Simulation summary

We ran PBEsol on monoclinic CdBiO2Br [#11] and found that its Bi–neighbour distance averaged over the 4 closest atoms is 2.226 Å. When monoclinic NaBiO2 [#15] is calculated with PBE, the Bi–neighbour distance averaged over the 4 closest atoms is 2.265 Å. When triclinic Ni4BiAs3P4 [#1] is calculated with PBEsol, the Bi–neighbour distance averaged over the 4 closest atoms is 2.549 Å.